{"formula": "monoclinic cobalt ditelluride", "sg": "No. 12", "case": "(110) facet, 10.0 Å thick film", "xc": "HSE12s", "remark": "doubtful: it includes the strain energy of another functional's geometry", "E_surf [J m⁻²]": 0.75}
{"formula": "BaSr2MoN4", "sg": "Pmn21", "case": "O substituting for N (site 1 of 3), 1 in 16", "xc": "HISS", "theoretical widest DOS gap near the Fermi level EF [eV]": 2.071, "theoretical energy gap between occupied and unoccupied states [eV]": 1.374, "total spin magnetic moment of the cell [μ_B]": 1, "highest spin magnetic moment among all atomic sites [μ_B]": 0.402}
{"formula": "tetragonal TaPd2", "sg": "No. 139", "case": "(001) facet, 12.5 Å thick film", "xc": "r2SCAN", "work function Φ [eV]": 5.11}
{"formula": "tetragonal Sc4FeRh3", "sg": "No. 139", "xc": "r2SCAN", "electronic DOS in a window of about ±0.4 eV centered on the Fermi energy [states/eV per atom]": 0.400}
{"formula": "trigonal Au3Bi5Sb", "sg": "No. 157", "case": "neutral Bi monovacancy (12-fold site), cell size N_atoms = 27", "xc": "r2SCAN", "electronic DOS in a window of about ±0.4 eV centered on the Fermi energy [states/eV per atom]": 0.463}
{"formula": "tetragonal MgAuZn2", "sg": "No. 119", "case": "(100) facet, 6.1 Å thick film", "xc": "AM05", "remark": "doubtful", "electronic DOS in a window of about ±0.2 eV centered on the Fermi energy [states/eV per atom]": 0.394}
{"formula": "orthorhombic SnGeO4", "sg": "No. 65", "case": "As-on-O substitution (next to 2 Ge and 1 Sn), 1-in-16 replacement", "xc": "PBE0", "theoretical widest DOS gap near the Fermi level EF [eV]": 1.401, "theoretical energy gap between occupied and unoccupied states [eV]": 1.401, "total spin magnetic moment of the cell [μ_B]": 0.999, "highest spin magnetic moment among all atomic sites [μ_B]": 0.455}
{"formula": "SrRu2P2", "sg": "I4/mmm", "case": "Cu substituting for Ru, 1 in 10", "xc": "PBEsol", "electronic DOS in a window of about ±0.4 eV centered on the Fermi energy [states/eV per atom]": 0.400}
{"formula": "zircon-type lutetium vanadate", "case": "Sc-on-Lu substitution, 1-in-8 replacement", "xc": "HSE06", "remark": "doubtful: it includes the strain energy of another functional's geometry", "substitution energy E_sub [eV]": 0.66}
{"formula": "rhombohedral Hg3ZnSe2Te2", "sg": "No. 160", "case": "(11-20) facet, 6.6 Å thick film", "xc": "r2SCAN+rVV10", "remark": "doubtful: it includes the strain energy of another functional's geometry", "E_surf [J m⁻²]": 0.27}
{"formula": "tetragonal Ru4CuAl5", "sg": "No. 83", "xc": "PBEsol", "atomic volume [Å³ per atom]": 13.1}
{"formula": "orthorhombic InAl4PAs4", "sg": "No. 44", "case": "Si-on-Al substitution (site 2 of 4), 1-in-20 replacement", "xc": "HSE06", "theoretical widest DOS gap near the Fermi level EF [eV]": 1.814, "theoretical energy gap between occupied and unoccupied states [eV]": 0.000}